First-principles data

| crystal | space group | method | remark | net magnetization [μB/atom] | measured |
|---|---|---|---|---|---|
| norsethite BaMg(CO$_3$)$_2$ | R-3c | HSE06 | - | 0.00 | - |
| MoTeSe | Pnma | rev-vdW-DF2 | - | 0.00 | - |
| Bi2MgO6 | P42/mnm | r2SCAN+U | - | 0.00 | - |
| Sc5Al | Cmmm | r2SCAN | - | 0.00 | - |
| Zr$_4$Fe$_2$N | Fd-3m | r2SCAN | - | 0.00 | - |
| BiSc$_4$Te$_3$ | P6$_3$/mmc | r2SCAN+rVV10 | - | 0.00 | - |
| SrMn$_2$As$_2$ | I4/mmm | r2SCAN | - | 0.00 | - |
| Eu$_2$SiO$_4$ | P2$_1$/c | r2SCAN | - | 2.00 | Eu2SiO4 (orthorhombic, Pnma): saturation moment per atom = 1.71 μB (powder, 0 K) |
| YPd$_2$Sn | Fm-3m | r2SCAN | - | 0.00 | - |
| AcAlO$_3$ | Pm-3m | r2SCAN+rVV10 | - | 0.00 | - |
| RbPO$_2$NH | R-3 | r2SCAN | - | 0.00 | - |
| HfSbTe | Immm | r2SCAN | - | 0.00 | - |
| ScTcGe2 | Immm | r2SCAN | - | 0.00 | - |
| BaSrCaWO$_6$ | Cm | HSE06 | - | 0.00 | - |
| AgGeSiP$_3$ | Cc | HSE06 | - | 0.00 | - |
| TiRh3 | Pm-3m | r2SCAN | - | 0.00 | - |
| NaBa$_3$Mg$_8$(PO$_4$)$_8$ | P-1 | r2SCAN0 | the magnetic order is undecided | 0.02 | - |
| Na2HfSi2O7 | P-1 | r2SCAN+rVV10 | - | 0.00 | - |
| Nb2C | P-3m1 | r2SCAN | - | 0.00 | - |
| WCr$_{11}$Si$_{24}$ | F222 | r2SCANh | - | 0.00 | - |
| Ag$_2$HgGeSeS$_3$ | Cm | r2SCAN | - | 0.00 | - |
| Ra2Sc2O5 | Pbam | r2SCAN | - | 0.00 | - |
| Sr2LaBiO6 | P21/c | r2SCAN | - | 0.00 | - |
| YIn$_{11}$Mo$_{12}$O$_{48}$ | Cmmm | r2SCAN+U | the magnetic order is undecided | 0.08 | - |